Computed values

[r2SCAN] Os₂LuSi₂ (I4/mmm) (remark: doubtful: it includes the strain energy of another functional's geometry): energy of formation = -0.75 eV per atom
[PET-OMAD-S (machine-learned potential)] ZrNbCN (P3m1): energy of formation = -1.20 eV per atom
[MACE-MPA-0 (machine-learned potential)] Na₂SiO₃ (Cmc2₁): energy of formation = -2.49 eV per atom [observed: formation enthalpy = -1524.4 kJ/mol, or -2.6332 eV/atom (crystalline)]
[LDA] NiCoMo₂ (Pmmm): energy of formation = 0.01 eV per atom
[PET-MAD-S 1.6 (machine-learned potential)] 1T-TiSe₂ (remark: doubtful: it includes the strain energy of another functional's geometry): energy of formation = -1.29 eV per atom
[SevenNet-0 (machine-learned potential)] Ni₉PtFeMn (Amm2): energy of formation = -0.04 eV per atom
[LDA] δ-GaSe, isolated sheet, thickness 1 layer (remark: doubtful: it includes the strain energy of another functional's geometry): energy of formation = -0.50 eV per atom
[PBE+D3(BJ)] AgSbBr₄ (P2/m), isolated sheet, thickness 1 layer: energy of formation = -0.62 eV per atom
[MACE-MPA-0 (machine-learned potential)] Pb₂Mo (P6₂22): energy of formation = 0.75 eV per atom
[r2SCAN] Zn₁₇Lu₂ (R3̄m): energy of formation = -0.23 eV per atom
[SevenNet-l3i5 (machine-learned potential)] TiOBr (Pmmn) (remark: doubtful: it includes the strain energy of another functional's geometry): energy of formation = -2.18 eV per atom
[MACE-MPA-0+D3(BJ) (machine-learned potential)] Hg₇Se₂Te₅ (Cm): energy of formation = -0.12 eV per atom
[PET-OMAD-S+D3(BJ) (machine-learned potential)] Pb4HfZr3S12 (Pm): energy of formation = -1.29 eV per atom
[LDA] Al₉Nb₂TaTi₄ (Pmmm): energy of formation = -0.36 eV per atom
[WC] Au₃Ir₂Pt (P4mm) (remark: doubtful: it includes the strain energy of another functional's geometry): energy of formation = 0.09 eV per atom
[PBEsol] α-ZnCl₂: energy of formation = -1.17 eV per atom [observed: formation enthalpy = -415.3 kJ/mol (α, 298 K)]